Simulation summary

Crystal & Case & Method & Remark & log10(R_W(110)/R_HfO₂) for uptake at 150 °C & log10(R_W(110)/R_HfO₂) for uptake at 250 °C & log10(R_W(110)/R_HfO₂) for uptake at 350 °C \\
\hline
bare W(110) versus amorphous HfO2 with 6.7 OH per nm² & initial uptake of tetrakis(dimethylamido)hafnium after the inhibitor 3-hexyne (100 Pa; a layer with a one-molecule gap in each cell wherever it stays), precursor at 10 Pa & transition-state theory on r²SCAN+rVV10 (no better than guessing on published processes) & this method missed its lab check on sticking probabilities; first steps on ideal surfaces, not a film's selectivity; one patch of a glass that a learned potential made; this approach missed its lab check on selectivity; uptake on W(110) is rough & -7.4 & -8.1 & -8.4 \\